* intermetallic BaAu3In3 [Pmmn], (100) surface plane: r2SCAN surface formation energy 0.7 J m-2
* AlAgGeSe4 [I-4], (100) surface plane: r2SCAN surface formation energy 0.6 J m-2